Simulation summary

According to DFT-PBEsol, PtSnTe in #29 has a θ_D^el of 268.0 K.
According to DFT-PBEsol, VNi5 in C2/m has a θ_D^el of 519.1 K.
At the DFT-PBEsol level, LaYbSe3 in #63 shows a θ_D^el of 241.3 K.
According to DFT-PBEsol, Sc6CuSe2 in #189 has a θ_D^el of 395.4 K.
According to DFT-PBEsol, Pt3ZnSb2 in #63 has a θ_D^el of 220.0 K.
At the PET-OMAD-S (machine-learned potential) level, LiBa2Sr2B3N6 in #69 shows a θ_D^el of 410.5 K.
According to DFT-PBEsol, ScWO4 in #65 has a θ_D^el of 522.6 K.
According to DFT-PBEsol, Ag2TeI4 in #87 has a θ_D^el of 112.5 K.
According to DFT-PBEsol, RuCuGa2 in #123 has a θ_D^el of 363.5 K.
According to DFT-PBEsol, Sr2SnS3 in #15 has a θ_D^el of 290.2 K.
According to MACE-MPA-0 (machine-learned potential), Ag2Co2TeO6 in #12 has a θ_D^el of 267.9 K.
At the DFT-PBEsol level, Ti5Al in #65 shows a θ_D^el of 437.1 K.
According to CHGNet 0.3.0 (machine-learned potential), ZnCd5O6 in #157 has a θ_D^el of 246.0 K.
At the DFT-PBEsol level, MgTe in Cmc21 shows a θ_D^el of 178.8 K.
At the DFT-PBEsol level, ordered Na0.5Li0.5BeP in #164 shows a θ_D^el of 612.8 K.
According to DFT-PBEsol, CoAsO4 in Imma has a θ_D^el of 606.8 K.